Formula	Space group	Case	Theory	Remark	E_f [eV atom⁻¹]	observed
Al1 In2 Sb3	P3m1, #156	-	PET-OMat-S (machine-learned potential)	-	-0.1	-
Mg1 O4 Se1	Cmcm, #63	-	GGA-PBE	-	-1.4	Mg1 O4 Se1 (phase not stated): formation enthalpy -968.51 kJ/mol (298 K)
Mg1 O4 Ti2	Cmcm, #63	-	GGA-PBEsol	doubtful: it includes the strain energy of another functional's geometry	-2.9	-
As2 Ge1 Mg1	Pna2₁, #33	-	PET-OMat-S (machine-learned potential)	-	-0.3	-
Ca1 Mg1 O6 Si2	R-3, #148	-	PBE+D4	doubtful: it includes the strain energy of another functional's geometry	-2.9	Ca1 Mg1 O6 Si2 (diopside, C2/c): formation enthalpy -3203.2 kJ/mol (298 K)
Ge1 Li4 Mg2 O8 Si1	Pm, #6	-	vdW-DF	-	-2.6	-
W2MoS3Se3	Cm	-	PBE+D3(BJ)	-	-0.8	-
Al2B3P5	Cm	-	GGA-PBEsol	-	-0.3	-
Al1 N1	-	-	r²SCAN	doubtful: it includes the strain energy of another functional's geometry	-1.6	formation enthalpy -318.4 kJ/mol (wurtzite, 300 K)
Bi2 Ge1 Te4	R-3m, #166	freestanding sheet, 1 layer	PET-MAD-S 1.6 (machine-learned potential)	doubtful: it includes the strain energy of another functional's geometry	-0.2	-
Ge1 O4 Zr1	P2₁/m, #11	-	MACE-MPA-0 (machine-learned potential)	-	-2.6	-
Nb1 O6 Sr2 Ti1	P4/mmm, #123	-	r²SCAN	doubtful: it includes the strain energy of another functional's geometry	-3.3	-